First-principles data

r2SCAN+U gives the (11$\bar{2}$0) face of rhombohedral Bi1 Fe1 O6 Sr1 Ti1 (R3) an energy of adsorption of CO at a metal or metalloid ion site of -0.31 eV. r²SCAN predicts that the (100) face of orthorhombic Ga2 Sc5 Te2 (Cmce) has a work function of 3.74 eV. r²SCAN gives tetragonal Ag1 In2 Zr1 (P4/mmm) a G-modulus of 48 GPa and a Young's modulus (Y) of 124 GPa. r2SCAN+rVV10 gives the (010) face of orthorhombic B1 Ni3 Th1 (Imma) (spin polarisation off) a work function of 4.34 eV. r²SCAN gives tetragonal Au2 Zr1 (I4/mmm) (remark: the magnetic order is undecided) a net magnetization of 0.00 μB/atom. r²SCAN predicts that orthorhombic Rb2 Sb2 Si1 (Ibam) has a theoretical E$_{gap}$ of 0.84 eV. HSE predicts that cubic Al2 Ca3 Ge3 O12 (Ia$\bar{3}$d) has a theoretical E$_{gap}$ of 5.68 eV. When it is measured, the optical gap is 6.0 eV (garnet, approximate, absorption edge near 210 nm, diffuse reflectance). r²SCAN gives rhombohedral C3 Nb2 Ti2 (R$\bar{3}$m) (spin polarisation off) a formation energy from the elements of -0.73 eV atom⁻¹. RPBE predicts that LiAg3In (P21/m) (remark: +2.92 eV and +3.03 eV on other faces) has an adsorption energy of OOH calculated with the RPBE functional of 3.26 eV. r²SCAN predicts that the (100) face of D0a TaNi$_{3}$ (spin polarisation off) has a work function of 4.89 eV. r2SCAN+U predicts that the (001) surface of Rb2VO3 (Cmcm) has an anion-site hydrogen adsorption energy ΔE$_{ads}$ of 0.42 eV. r²SCAN gives In2GeTe (I-42d) a compression modulus of 43 GPa. r²SCAN predicts that LiBiTe2 (R-3m) has an atomic volume of 29.9 Å^3/atom. an optimally tuned hybrid with spin-orbit coupling gives tetragonal Al2 S2 Te1 (I4$_{1}$md) a theoretical E$_{gap}$ of 4.23 eV. r²SCAN gives the (101) face of tetragonal Al1 In1 Mg1 Te4 (I$\bar{4}$) (remark: may be polar) an E$_{surf}$ of 0.41 J/m2. GGA-PBEsol gives the (001) face of orthorhombic B1 Mo1 Nb1 (Cmcm) an E$_{surf}$ of 3.64 J/m2. r²SCAN predicts that the (001) face of tetragonal Au1 Te4 Y5 (I4/m) has a work function of 3.18 eV. r2SCAN+rVV10 gives tetragonal Ga1 Hg2 Li1 S4 (I$\bar{4}$2m) a theoretical smallest direct gap of 1.38 eV. r2SCAN+rVV10 predicts that a neutral Mn vacancy ($\mathrm{V_{Mn}}$) in monoclinic Mn1 P1 Se3 (C2/m) (Mn-rich) has a defect formation energy of 2.88 eV. r²SCAN gives an interstitial S atom ($\mathrm{S_{i}}$) in tetragonal Pr4 Sn15 Sr1 (P4/mmm) (remark: with one Sn atom pushed out of its site, with the framework broken) a S binding energy (one added atom) of 0.78 eV. r2SCAN+rVV10 gives In3Te4 (R-3m) an atomic volume of 31.0 Å^3/atom. r²SCAN predicts that a dilute Pt solute in ScHfN2 (R-3m) has a solution energy of Pt relative to its pure element of 3.01 eV, a heat of solution of platinum at its solubility limit of 4.77 eV and a volume change per Pt solute atom of 17.0 Å³. HSE predicts that orthorhombic Mg1 O5 Zr2 (Cmcm) has a theoretical smallest direct gap of 6.16 eV and a theoretical band gap including spin-orbit coupling of 6.03 eV. DD-RSH-CAM with spin-orbit coupling gives tetragonal Ag2 Be1 Ge1 Se4 (I$\bar{4}$) a theoretical E$_{gap}$ of 2.01 eV. r²SCAN gives tetragonal F1 K5 La4 O16 Si4 (I$\bar{4}$) a formation energy from the elements of -3.19 eV atom⁻¹. r2SCAN, against HSE06's band edges predicts that Li on Ge's site in Mg2GeO4 (Fd-3m) has a donor ionization energy ΔE$_{D}$ from the conduction band edge of 3.48 eV and an acceptor ionisation energy (E$_{A}$ − E$_{V}$) of 1.74 eV. r2SCAN+rVV10 predicts that the (10-1) surface of KAg2Te2 (P21/m) has an E$_{surf}$ of 0.42 J/m2. r²SCAN gives the (11$\bar{2}$0) face of trigonal Ba1 Bi1 In1 (P3m1) a ΔE$_{ads}$ of undissociated CO$_{2}$ at the r²SCAN level of -0.78 eV. r²SCAN predicts that interstitial S in Fe5Ga (Cmmm) has a S binding energy (one added atom) of -1.89 eV, a ΔV on adding one S atom of 17.3 Å³ and a change in total magnetic moment of the cell on adding one S atom of -1.7 μB. r²SCAN predicts that tetragonal Ge1 Ta1 Ti1 (P4/nmm) has a crystallographic density D$_{x}$ of 9.79 g cm⁻³, an atomization energy per atom of 5.99 eV atom⁻¹ and an electronic density of states at the Fermi level N(E$_{F}$) of 0.572 per eV per atom. PBE0 predicts that rhombohedral K4 O12 Si3 Sn2 (R$\bar{3}$c) has an atomic volume of 13.4 Å^3/atom. r²SCAN gives the (331) face of monoclinic Mo4 V3 W4 (C2/m) a work function of 4.11 eV.